Computed values

Within r2SCAN+rVV10, CsKTiSeS₂ (C2/m) is found to have a valence-band separation Ev1 − Ev2 of 0.01 eV.
ScNiCu₂ (I4/mmm) was studied in DFT-r2SCAN, where its second-order elastic constant C11 equals 166 GPa, its second-order elastic constant C12 equals 128 GPa, its second-order elastic constant C13 equals 106 GPa, its second-order elastic constant C33 equals 193 GPa, its second-order elastic constant C44 equals 73.8 GPa and its second-order elastic constant C66 equals 11.7 GPa.
Sr₂ZnP (Amm2) was studied in r2SCAN+rVV10, where its real dielectric function ε1(633 nm) equals 12 and its Im(ε) at 633 nm equals 8.5.
Within DFT-r2SCAN, Rh2TiGa (Fm-3m) is found to have a Rh-4d N(EF) per eV per Rh atom of 0.79, a Ti-3d N(EF) per eV per Ti atom of 0.80, a Ga-4s N(EF) per eV per Ga atom of 0.012 and a Ga-4p N(EF) per eV per Ga atom of 0.35.